Simulation summary

[HSE] Ba₆Te₂Se₃S [C2/m]: calculated direct band gap = 2.53 eV, bandgap calculated with spin–orbit coupling (SOC) = 2.25 eV, calculated spin-orbit-corrected direct band-gap energy = 2.34 eV
[r2SCAN+rVV10] C₆H₁₆CoN₁₀O₈ [P-1]: Curie-Weiss temperature θ_CW = -0.45 K
[r²SCAN] Ba12SrCa3Ru8O36 [P-3m1]: ab-plane effective electron mass = 2.4 m₀
[HSE] KCu(HSeO₃)₂Br [P2/c]: calculated energy band gap = 3.34 eV
[r²SCAN] Cs₂BaOs₃O₁₂ [R-3m]: imaginary part of the interband dielectric function at 3 eV = 12, imaginary part of the interband dielectric function at 5 eV = 1.6
[r²SCAN] Ca₃Pd₂Zn₄ [C2/m]: electric field gradient V_zz at Pd = 3.72 ×10²¹ V/m², asymmetry parameter of the electric field gradient at Pd = 0.49, Pd NQCC (absolute value) = 59.4 MHz, highest ν_NQR(Pd) = 17.1 MHz
[r2SCAN+rVV10] RbCuCl₄ [P2₁/c]: Cu NQCC (absolute value) = 66.3 MHz, highest ν_NQR(Cu) = 33.2 MHz
[r2SCAN shifted to the HSE06 gap] SmMnSbO [P4/nmm]: long-wavelength refractive index = 3.14, high-frequency dielectric constant = 9.88, index of refraction at 589 nm = 3.77, long-wavelength birefringence = 0.202, Δn(589 nm) = 0.000, threshold energy for direct absorption of 1 per micrometer = 1.45 eV
[r2SCAN shifted to the HSE06 gap] KLi₂ScCl₆ [R3]: threshold energy for direct absorption of 1 per micrometer = 5.67 eV, calculated blueshift of the absorption onset from the bandgap = 0.01 eV, threshold energy for direct absorption of 10 per micrometer = 5.69 eV, direct absorption coefficient at 589 nm = 0.00 per μm, theoretical maximum power conversion efficiency of a 0.5 μm thick solar cell from direct absorption = 0.0 %
[r2SCAN+rVV10] C₄H₁₂Br₄Se₂Te [P2₁/c]: Pugh's ratio B/G = 2.68, compressional wave velocity = 2.27 km/s, transverse sound velocity = 1.13 km/s, mean sound velocity v_m = 1.27 km/s, Debye temperature = 152 K, minimum lattice thermal conductivity = 0.41 W/m-K
[r2SCAN + SOC] half-Heusler NbCoSb: orbital moment per Nb atom (M ∥ a) = -0.018 Bohr magnetons, orbital moment per Co atom (M ∥ a) = 0.026 Bohr magnetons
[r2SCAN+rVV10] Ca₃AsP [P2₁/c]: elastic constant C44 = 25.4 GPa, elastic constant C55 = 22.5 GPa, elastic constant C66 = 26.3 GPa, elastic constant C15 = 1.7 GPa, elastic constant C25 = -1.7 GPa, elastic constant C35 = -5.7 GPa
[HSE] Cd(HF)(AsF₆)₂ [P2₁/c]: calculated energy band gap = 6.99 eV
[r2SCAN+rVV10] C₁₈H₃₂N₈O₂ [P-1]: Pugh's ratio B/G = 2.32, compressional wave velocity = 4.16 km/s, transverse sound velocity = 2.18 km/s, mean sound velocity v_m = 2.44 km/s, Debye temperature = 358 K, minimum lattice thermal conductivity = 1.2 W/m-K
[r²SCAN] RhF4 [Fdd2]: effective valence band density of states (300 K) = 5.3e+20 cm⁻³, energy offset ΔE to the next same-spin valence band = 0.00 eV, energy separation between the spin-up and spin-down valence-band maxima = 0.32 eV
[r2SCAN+rVV10] HfI₂Cl₂ [P2/c]: atomic volume = 34.4 Å³/atom
[r²SCAN] Ta₄Co₂N [Fd-3m]: calculated energy band gap = 0.00 eV
[HSE] Rb₂DyErSe₄ [P2/m] (remark: 4f levels left out): calculated direct band gap = 2.71 eV
[r²SCAN] Sc₂HfFe [Pnma]: Hf NQCC (absolute value) = 1122 MHz, highest ν_NQR(Hf) = 234 MHz, electric field gradient V_zz at Fe = 3.69 ×10²¹ V/m², asymmetry parameter of the electric field gradient at Fe = 0.81
[r²SCAN] Zr₄AgAu₃ [P4mm]: g(E_F) = 0.52 per eV per atom
[r²SCAN] Li4SrN2 [I41/amd]: elastic constant C11 = 133 GPa, elastic constant C12 = 9.7 GPa, elastic constant C13 = 25.1 GPa, elastic constant C33 = 127 GPa, elastic constant C44 = 22.5 GPa, elastic constant C66 = 16.0 GPa
[r²SCAN] RhCu6Au2 [Amm2]: atomic volume = 13.4 Å³/atom
[r²SCAN] HfCuZnSn [Pmmm]: formation energy = -0.20 eV atom⁻¹
[r2SCAN+rVV10] In3Se2S2 [C2/m]: electric field gradient V_zz at Se = -9.60 ×10²¹ V/m², asymmetry parameter of the electric field gradient at Se = 0.97, electric field gradient V_zz at S = -6.56 ×10²¹ V/m², asymmetry parameter of the electric field gradient at S = 0.51, S NQCC (absolute value) = 11.0 MHz, highest ν_NQR(S) = 5.73 MHz